According to AM05, the neutral point defect V_{Cu} (site 2 of 2) in kesterite SnZnCu2Se4 in I-4 (32-site supercell, all Δμ = 0 relative to the elemental phases) (remark: doubtful: it includes the strain energy of another functional's geometry) has a defect formation enthalpy ΔH_f of 0.6 eV.
According to HSE06, monoclinic Al3InNAs3 in Cm has a calculated widest band gap in the vicinity of the Fermi level of 1.206 eV and a calculated energy of the lowest unoccupied state relative to the highest occupied state of 1.206 eV.
According to PBE, the point defect Ag_{Si} in orthorhombic ordered Sn0.5Si0.5O2 in Cmmm (1 out of 4) has a total magnetic moment per cell of 0.914 Bohr magnetons and a largest single-site spin moment (m_max) of 0.264 Bohr magnetons.
According to PBE+U, the point defect N_{O} (site 1 of 4) in trigonal ordered Cd0.25Zn0.75O in P3m1 (doped with 25% nitrogen) (remark: doubtful) has a total magnetic moment per cell of 0.323 Bohr magnetons and a largest single-site spin moment (m_max) of 0.174 Bohr magnetons.
At the optB86b-vdW level, a sheet of TiPS3 in R-3 (3 layers) shows a density of states at the Fermi level of 0.532 states/eV per atom and a spin polarisation near the Fermi level of 25.14 %.
According to PBE+D4, the (010) surface of Si2N2O in Cmc21 (8.3 Å film) (remark: doubtful: it includes the strain energy of another functional's geometry) has a surface energy σ of 2.3 J m-2.
At the PBE level, monoclinic WTaGe2Si2 in C2/m (remark: without LO-TO splitting) shows a top zone-centre optical mode of 344 cm-1.
At the PBE level, the (101) surface of rutile GeO2 in P42/mnm (9.7 Å film) shows an electron affinity χ of 5.8 eV.